{"compound": "FePd₂Cu", "space_group": "I4/mmm, #139", "system": "(100)-oriented surface, 3.9 Å slab", "method": "HISS", "remark": "doubtful: it includes the strain energy of another functional's geometry", "E_surf [J/m^2]": 1.4}
{"compound": "Na4MgSi2Se6", "space_group": "C2", "system": "neutral Se-on-Na antisite (site 1 of 4), 26-atom cell", "method": "DFT-LDA", "total spin magnetic moment of the cell [μ_B]": 1, "max. atomic spin moment ms [μ_B]": 0.563}
{"compound": "La₂Pt₃NiIn₂", "space_group": "P3m1, #156", "system": "(112̄0)-oriented surface, 11.4 Å slab", "method": "r2SCAN+rVV10", "remark": "doubtful: it includes the strain energy of another functional's geometry", "E_surf [J/m^2]": 1.3}
{"compound": "Hf3ZrCN2", "space_group": "R3m", "system": "O substituting for N (next to 6 Hf), 1 in 8", "method": "r2SCAN meta-GGA", "substitution energy [eV]": -1.4}